Q: What does RPBE give for the (111) face of cubic TmNi4In (space group F-43m, cubic)?
A: The DFT-RPBE adsorption energy E_ad of molecularly adsorbed CO is -2.00 eV.